1. VNi3 (space group Pmmn), (100)-oriented surface, film thickness 4.0 Å: HSE12s (remark: doubtful: it includes the strain energy of another functional's geometry) E_surf 2.29 J/m2
2. Ni2AuInSb (space group P3m1), (11-20)-oriented surface, film thickness 4.2 Å: MACE-MPA-0 (machine-learned potential) E_surf 0.76 J/m2